First-principles data

r²SCAN+rVV10 predicts that an InSnBr3(01-15) slab (R3c) has a γ_surf of 0.16 J m-2.

HSE gives In3CrO6 (Ia-3) a computed energy band gap of 3.25 eV.

r²SCAN predicts that the (111) surface of Ca3YZn4 (P4/mmm) has a vacuum work function of 3.09 eV.

r²SCAN predicts that Pd4Cu (I4/mmm) (remark: the magnetic order is undecided) has a net magnetic moment μ of 0.21 μ_B/atom.

r²SCAN gives Hf7B4C4 (Immm) a mean atomic volume of 12.2 Å³ per atom.

r²SCANh gives GaSiO3 (C2/c) a net magnetic moment μ of 0.00 μ_B/atom.

r²SCAN predicts that ZnMnTi2O6 (R3) has a K0 of 183 GPa.

r²SCAN+rVV10 predicts that MgSn2As2 (R-3m) has a rigidity modulus of 33 GPa and a Young's modulus E of 83 GPa.